First-principles data

Crystal, Symmetry, Theory, "Energy of mixing ΔE_mix (reference states: AgAlO2 and AgAlS2, both in space group Pna21) [meV per atom]"
Al2Ag2SO3, Pc, LDA, -2.021